Calculated properties

Task: estimate the r2SCAN meta-GGA result for PdTiTeO6 in P-31c.
Answer: average Bader volume per Pd atom 14.8 Å^3, average Bader volume per Ti atom 6.9 Å^3, average Bader volume per Te atom 8.5 Å^3 and average Bader volume per O atom 12.6 Å^3

Task: estimate the r²SCAN+rVV10 result for SrAlSb2 in C2/c.
Answer: average Bader volume per Sr atom 22.9 Å^3, average Bader volume per Al atom 10.6 Å^3 and average Bader volume per Sb atom 47.9 Å^3

Q: What does r2SCAN meta-GGA give for LiH2AsO4 in Pna2_1?
A: The average Bader volume per Li atom is 3.1 Å^3, the average Bader volume per H atom is 1.4 Å^3, the average Bader volume per As atom is 8.0 Å^3 and the average Bader volume per O atom is 18.5 Å^3.

Q: What does r²SCAN+U give for SrMn(CO3)2 in R-3?
A: The average Bader volume per Sr atom is 17.1 Å^3, the average Bader volume per Mn atom is 10.0 Å^3, the average Bader volume per C atom is 3.3 Å^3 and the average Bader volume per O atom is 14.6 Å^3.